Computed values

Sr(N3)2 (strontium azide) in I4/mcm was studied in r2SCAN, of the electrons alone, at long wavelengths, where its refractive index equals 1.639 and its Δn equals 0.475.

Li2GeO3 in Cmc21 was studied in r2SCAN, of the electrons alone, at long wavelengths, where its refractive index equals 1.694 and its Δn equals 0.036. In experiments on Li2GeO3 (Cmc21), the refractive index is 1.73 (orthorhombic, at 589 nm, single value).

Within r2SCAN, of the electrons alone, rhombohedral AgBiSe2 in R-3m is found to have a refractive index of 4.322 and a Δn of 0.489.

Ge23Si4 in Fd-3m was studied in r2SCAN, of the electrons alone, at long wavelengths, where its refractive index equals 3.920 and its Δn equals 0.000.

BaNbVO6 (barium niobium vanadium oxide) in Pc was studied in r2SCAN, of the electrons alone, at long wavelengths, where its refractive index equals 2.211 and its Δn equals 0.164.

Within r2SCAN, of the electrons alone, at long wavelengths, NaScTi2N4 in R-3m is found to have a refractive index of 3.053 and a Δn of 0.983.

Within r2SCAN, of the electrons alone, at long wavelengths, InBr (indium(I) bromide) in Cmcm is found to have a refractive index of 2.615 and a Δn of 0.276.

Within r2SCAN, of the electrons alone, Tl2HfF6 (thallium hafnium fluoride) in P-3m1 is found to have a refractive index of 1.698 and a Δn of 0.037.

Within r2SCAN, of the electrons alone, ferroelectric LN is found to have a refractive index of 2.214 and a Δn of 0.058. Experiment gives it a refractive index of 2.15 (at 1300 nm) and a size of the birefringence of 0.09 (single crystal, at 589 nm).

Within r2SCAN, of the electrons alone, at long wavelengths, InGa3Se6 (indium gallium selenide) in P1 is found to have a refractive index of 2.634 and a Δn of 0.085.

Na2LiB3O6 in C2/c was studied in r2SCAN, of the electrons alone, at long wavelengths, where its refractive index equals 1.558 and its Δn equals 0.115.

Na2BiInS4 (sodium bismuth indium sulfide) in P2/c was studied in r2SCAN, of the electrons alone, at long wavelengths, where its refractive index equals 2.906 and its Δn equals 0.365.